First-principles data

monoclinic BiTa$_3$O$_9$ in P2$_1$/m, #11 was studied in r2SCAN, where its bulk modulus B equals 117 GPa.